First-principles data

* AlH(CH₃) adsorbed on the Al/Rh-terminated (110) surface of RhAl precovered with Al at 15.8 nm⁻², surface cell area 1.01 nm²: RPBE//rev-vdW-DF2 (remark: the same calculation in rev-vdW-DF2 missed its lab check on clean surfaces; the surface itself rearranges; an adsorbed state may be short-lived; a bond is so stretched that an adsorbate may be little more than its pieces; the clean surface was searched harder than the layer) change in adsorption energy from the clean surface (positive if weaker) 1.42 eV
* LaCl₃ (10-10) surface, ligand transfer Cl* + HCOOH → HCOO* + HCl, which hands HCOO to a top La atom (originally bonded to 8 Cl), 1.96 nm² surface cell: r2SCAN+rVV10 zero-point correction to the activation barrier (from the adsorbed state) -0.14 eV, zero-point correction to the transition-state energy (relative to the separated reactants) -0.09 eV, zero-point correction to the adsorption energy before reaction 0.05 eV, zero-point correction to the reaction energy (from the separated reactants to the separated products) -0.12 eV
* PtAl (space group P213), free-standing 1.22 nm thick (100) film, 10 atomic layers, both faces Al/Pt-terminated and cut 0.92 Å above the next Al/Pt layer, with 4.2 O atoms/nm² adsorbed in an ordered layer on the top face, 300 K, current along the more conductive in-plane <100> axis, by projection on atomic spheres: DFT (r2SCAN) share of the ballistic conductance (layer 6 from the top, Al/Pt) 8.9 %, share of the ballistic conductance (layer 7 from the top, Al/Pt) 8.2 %, share of the ballistic conductance (layer 8 from the top, Al/Pt) 7.7 %, share of the ballistic conductance (layer 9 from the top, Al/Pt) 11.3 %, share of the ballistic conductance (layer 10 from the top, Al/Pt) 10.9 %
* hydroxylated m-HfO₂(-111) (2.3 terminal OH and 2.3 μ-OH per nm²), band of the bend of OH bonded to two Hf (the highest in wavenumber of 4 such; one mode per cell) at the reacting site after the step O-HfCl3* + H2O → O-HfCl2(OH)* + HCl (earlier: HfCl4 binds at O-H and loses Cl as HCl), cell area 1.3 nm²: DFT (PBEsol) (remark: not checked against measurements; the product may have lower forms) infrared intensity (per cell, field normal to the surface) 51 km/mol
* a-InGaZnO (In:Ga:Zn = 5:1:3), O atom (of a hydroxyl; neighbours Zn at 2.05 Å (which has 5 O), In at 2.15 Å (5 O), In at 2.21 Å (5 O); H at 0.995 Å; 0.99 Å from the defect) at interstitial H (charge -1; as a hydroxyl; nearest metals In at 2.5 Å, In at 2.5 Å, Zn at 2.5 Å, In at 2.6 Å and In at 2.7 Å): DFT (r2SCAN) (remark: such values missed their lab check; a learned potential made the glass; it may ionize in a larger cell; metals trap two of the electrons, and in HSE06 such forms are almost never as stable as charge +1; includes a lasting rearrangement of the glass) quadrupole coupling C_Q of ¹⁷O -5.06 MHz, field-gradient asymmetry η 0.45
* decomposition TiO* ⟶ Ti* + O* over N/Ti-terminated TiN(100): harmonic transition-state theory on RPBE//rev-vdW-DF2 log10 of the forward rate constant in s⁻¹ (200 °C) -10.1, log10 of the forward rate constant in s⁻¹ (300 °C) -6.1, log10 of the forward rate constant in s⁻¹ (400 °C) -3.3, log10 of the backward rate constant in s⁻¹ (300 °C, per site at unit coverages) 11.6
* pristine (-111) facet of m-ZrO₂, surface Zr atom (bonded to 5 O, and to O of the adsorbate; 1.1 Å below the adsorbate-free surface's top heavy atom) beside intact adsorbed EtCOOH, adsorption density 0.75 nm⁻²: PBEsol ΔSCF on r2SCAN+rVV10 geometries (remark: its lab check passed, but had no case like this; at best metastable, as a reacted form is lower; a bond of the surface opens; less sure for a transition metal in a compound) core-level Zr 3d5/2 binding-energy shift (relative to the substrate's own line) -0.11 eV
* Pca21 ZrO₂ with Se replacing 3.12% of the anions, fully relaxed Zr₃₂O₆₂Se₂ supercell: DFT (PBEsol) (remark: not checked against measurements) theoretical band gap (counting any defect levels) 1.93 eV
* sapphire (alumina), C on the O site complexed with F on the O site, charge -3, atom: C with 5 Al at 1.89 to 2.07 Å, part of the defect: PBEsol ΔSCF on r2SCAN geometries (remark: such values missed their lab check; less sure, as charge may have moved towards the hole) core-level C 1s binding-energy shift (relative to C on Al's site at charge +1) -12.23 eV
* zb-AlN:Ca,Sn with Ca on 4.17% and Sn on 4.17% of cation sites, 0 GPa, Al₄₄Ca₂Sn₂N₄₈ quasirandom supercell, single configuration: HSE06 on r2SCAN+rVV10 geometries (remark: not checked against measurements) energy relative to the wurtzite phase 65.0 meV per formula unit
* H₂ adsorbate on Ru(10-15) predosed with 1.8 dmpd per square nanometre, 1.69 nm² cell, dmpd: 2,4-dimethylpentadienyl: rev-vdW-DF2 (remark: this method missed its lab check on clean surfaces; an adsorbed state may be short-lived; it may split as it lands; the clean surface's cell may differ in width) change in adsorption energy from the clean surface (positive if weaker) 0.06 eV
* Si (silicon), substitutional In complexed with substitutional S, charge 0, spin 1/2, about C3v symmetry, nucleus: Si with 4 Si at 2.35 to 2.37 Å, 3.76 Å from the atom with the most spin, mean of 6 alike: hybrid DFT (HSE06) (remark: probably depends on the cell's size; the isotropic part lacks core polarization) isotropic ²⁹Si hyperfine coupling a -18.8 MHz, axial ²⁹Si hyperfine coupling b (A∥ = a + 2b) -0.97 MHz